DFT results

[r2SCAN on r2SCAN+rVV10 geometries] pristine α-Al2O3(0001), surface Al atom (bonded to 5 O; 1.2 Å below the adsorbate-free surface's top heavy atom) beside reacted SiI4 (split into I3Si (on Al and O) and I (on Al)), θ = 0.73 nm⁻² (remark: other products may be lower): ground-state Bader charge of Al = 2.48 e, Al Bader charge (core-hole state, incl. hole charge) = 2.92 e